Calculations on P on N's site next to interstitial N in wurtzite GaN (P63mc) (charge 0, spin 1/2, about Cs symmetry, nucleus: Ga with 4 N at 1.91 to 1.96 Å, 4.7 Å from the atom with the most spin, mean of 2 alike) with PBEsol on HSE06 geometries (remark: the isotropic part lacks core polarization) yield a gallium-69 contact hyperfine constant of 32.6 MHz and a b(⁶⁹Ga) (axial hf term, A∥ = a + 2b) of 2.54 MHz.